First-principles data

compound; symmetry; system; method; remark; result; experiment
Ge; P43212; -; PBE; -; "lattice constant a 6.016 Å; lattice constant c 7.162 Å; density 5.583 g/cm³; mean distance to the nearest neighbour 2.520 Å; shortest distance between two atoms other than H 2.520 Å"; a = 5.93, c = 6.98 Å (γ-Ge, tetragonal, decompressed from β-Ge), density = 5880 kg/m³ (γ, tP12, metastable, decompressed from high pressure)
LiVO2; #166; -; PBEsol; -; "density of states within about 0.2 eV of the Fermi level 0.530 states/eV per atom; mean Fermi velocity 2.887 10⁵ m/s"; -
LiMg2; P63/mmc; -; MEAM (force field); -; volume 21.7 Å³ per atom; -
ordered GaTe0.5Se0.5; #186; ultrathin sheet, 3-layer stack; r2SCAN+D3(BJ); doubtful; mean electron mass 0.16 electron masses; -
TiGeO4; P-421m; neutral O interstitial, 24-atom cell; PBE; -; "calculated widest gap near the Fermi level 1.960 eV; calculated gap between filled and empty levels 1.960 eV"; -
ordered Zr0.5Ti0.5N; #187; Ta substituting for Zr, dopant: Ta, 11.1%; PBEsol; -; density of states within about 0.4 eV of the Fermi level 0.322 states/eV per atom; -
B1 lanthanum antimonide; -; (110)-oriented surface, 4.6-Å-thick slab; PBE; -; ionization potential 3.87 eV; -
CuSnO2; #99; ultrathin sheet, 3-layer stack; LDA; -; cleavage energy 0.25 J/m²; -
karrooite (magnesium dititanate); #63; (001)-oriented surface, 5.0-Å-thick slab; SevenNet-l3i5 (machine-learned potential); -; surface energy 1.11 J/m²; -
antifluorite rubidium sulfide; #225; (111)-oriented surface, 18.1-Å-thick slab; PET-OMat-S (machine-learned potential); -; surface energy 0.14 J/m²; -
VWMoSi6; Fmm2; neutral C interstitial, 27-atom cell, from the pure elements; r2SCAN+SOC; doubtful: it includes the strain energy of another functional's geometry; defect formation energy 3.42 eV; -
InGaNSb; #8; -; rVV10; -; "lattice constant a 17.80 Å; lattice constant b 3.342 Å; lattice constant c 5.919 Å; density 6.147 g/cm³; mean distance to the nearest neighbour 2.234 Å; β of the conventional cell 100.6 °"; -
ScSbSe2Te; #160; ultrathin sheet, 3-layer stack; LDA; -; cleavage energy 0.46 J/m²; -
B11 TiCu; -; (100)-oriented surface, 6.2-Å-thick slab; PBE; -; "mean distance to the nearest neighbour 2.568 Å; distance between the film's outermost nuclei 4.645 Å; shortest distance between two atoms 2.548 Å"; -
ordered In0.5Ga0.5S; -; neutral Ga vacancy in a sheet, 36-atom simulation cell; PBE+D3; -; calculated gap between filled and empty levels 0.000 eV; -
cubic spinel cadmium indate; -; neutral In vacancy, pure-element reservoirs, 28-atom supercell; PBEsol; -; defect formation energy 8.83 eV; -
GeSeS; #24; -; PET-OMat-S (machine-learned potential); -; bulk modulus 16 GPa; -
ordered Hg0.5Zn0.5Te; #156; Sb substituting for Te (next to 1 Hg and 3 Zn), 1-in-18 replacement; LDA; -; substitution energy 0.96 eV; -
KNa2TaNb2O9; #6; -; r2SCAN; -; energy of mixing from K3TaNb2O9 and Na3TaNb2O9 in the Amm2 structure 0.621 meV/atom; -
IGZO; #160; neutral Ga on the In site, pure-element reservoirs, 28-atom supercell; PET-OMat-S (machine-learned potential); -; defect formation energy -0.14 eV; -
Hf3Zr2Sn; #25; -; PBE; doubtful: it includes the strain energy of another functional's geometry; energy of formation -0.12 eV per atom; -
SnPtSSe3; #156; P substituting for Se (site 1 of 3), 1-in-12 replacement; r2SCAN+D3(BJ)-ATM; doubtful: it includes the strain energy of another functional's geometry; substitution energy 0.82 eV; -
tricobalt tetraselenide; #12; (001)-oriented surface, 5.3-Å-thick slab; LDA; -; work function 5.20 eV; -
zincblende magnesium telluride; -; (110)-oriented surface, 20.7-Å-thick slab; HSE06; -; ionization potential 6.39 eV; -